Calculated properties

NaBiTeSe (R3m) by r²SCAN+rVV10 => formation energy -0.7 eV per atom
AgZnIn4 (P4/nbm) by DFT (r2SCAN) => bulk modulus B_0 54 GPa
tetragonal HfGeVN₄ (P4₁22) by DFT (r2SCAN) => formation energy -1.0 eV per atom
trigonal Li₅Ag₄Sb₃ (P3m1) by DFT (r2SCAN) => formation energy -0.4 eV per atom
W2IrB6 (Cmcm) by DFT (r2SCAN) => formation energy -0.3 eV per atom
pyrochlore Lu₂Ti₂O₇ by hybrid DFT (HSE06) => total magnetic moment per atom 0.0 μ_B/atom
orthorhombic KVWO₆ (P2₁2₁2₁) by DD-r²SCANH with spin-orbit coupling => DD-r2SCANH minimum direct gap minus fundamental gap 0.03 eV
rhombohedral PON (R32) by DFT (r2SCAN) => total magnetic moment per atom 0.0 μ_B/atom
orthorhombic AgScHfO₄ (Pnma) by an independent-particle absorption spectrum (r²SCAN, shifted to HSE06's gap) => independent-particle birefringence Δn in the long-wavelength limit 0.060, polarization anisotropy of the absorption onset 0.10 eV, n(0) (IPA) 2.09, high-frequency dielectric constant ε_∞ in the independent-particle approximation 4.37, linear absorption coefficient at a wavelength of 589 nm 0.00 per μm, birefringence at 589 nm (if below the direct band gap) 0.063
rhombohedral SrGe₃Se₄ (R3m) by B3LYP => volume per atom 31 Å3/atom
tetragonal AlN (P4₂/mnm) by hybrid DFT (HSE06) => calculated energy gap 5.2 eV; vs expt.: AlN (wurtzite, P63mc): band gap 6.2 eV (300 K, direct)
trigonal LuYO₂S (P3m1), temperature: 300 by hybrid DFT (HSE06) => BTE-predicted c-direction phonon thermal conductivity κ_ph at 300 K in HSE06 8.39 W/m·K
tetragonal NdNiSb₂ (P4/nmm), (001) surface, spin polarisation off by DFT (r2SCAN) => specific surface energy 0.8 J/m2
IrSb2 (P21/c) by r²SCAN+rVV10 => total magnetic moment per atom 0.0 μ_B/atom
monoclinic Sc₆AsSe₅ (C2/m) by isotropic Eliashberg theory in r²SCAN => superconducting transition temperature from isotropic Eliashberg theory 0.4 K
tetragonal Ca₆MgZrIr (P4/nmm) by DFT (r2SCAN) => volume per atom 35 Å3/atom